1. amorphous HfO2 with 6.7 OH per 100 Å² of surface, reaction C6H12BO3* + H* → C6H13BO3 at a full inhibitor layer of pinacolborane (bound by HBpin + H* → BC6H12O2* + H2; 3.3 per nm²), cell footprint 1.19 nm²: transition-state theory on r2SCAN+rVV10 (remark: this method missed its lab check on layers' densities and losses; one patch of a glass that a learned potential made) activation energy of the forward reaction from the local Arrhenius slope at 250 °C 1.17 eV, log10 of the forward pre-exponential factor (in s⁻¹) at 250 °C 13.0, lg(k_forward/s⁻¹) at 250 °C 1.7, log10 kr (reverse reaction, kr in s⁻¹) at 250 °C 9.0, Arrhenius activation energy for desorption of the gaseous product at 250 °C 1.42 eV, log10 of the pre-exponential factor for product desorption in s⁻¹ at 250 °C 18.7
2. amorphous Al2O3 with 7.2 OH per 100 Å² of surface, reaction C6H6N* + H* → aniline at a full inhibitor layer of aniline (bound by aniline + OH* → C6H6N* + H2O; 4.5 per nm²), cell footprint 1.11 nm²: transition-state theory on optB88-vdW//r2SCAN+rVV10 (remark: r2SCAN+rVV10 missed its lab check on layers' densities and losses; one patch of a glass that a learned potential made; the slab has a lower form) activation energy of the forward reaction from the local Arrhenius slope at 250 °C 0.10 eV, lg(k_forward/s⁻¹) at 250 °C 11.8, log10 kr (reverse reaction, kr in s⁻¹) at 250 °C 7.5, Arrhenius activation energy for desorption of the gaseous product at 250 °C 1.70 eV, base-10 logarithm of the product desorption rate constant in s⁻¹ at 250 °C 2.4
3. non-crystalline Si3N4 with 4.3 surface NH2 and 4.3 surface NH per square nanometer, reaction C3H8Cl2NSi* + H* → C3H9Cl2NSi at a full inhibitor layer of trichloro(propyl)silane (bound by Si(nPr)Cl3 + H* → SiC3H7Cl2* + HCl; 2.6 per nm²), cell footprint 1.16 nm²: transition-state theory on ωB97M-V//r2SCAN+rVV10 (remark: r2SCAN+rVV10 missed its lab check on layers' densities and losses; its edge-sharing tetrahedra may be unusually reactive; one patch of a glass that a learned potential made; the slab has a lower form) activation energy of the forward reaction from the local Arrhenius slope at 250 °C 2.85 eV, lg(k_forward/s⁻¹) at 250 °C -14.0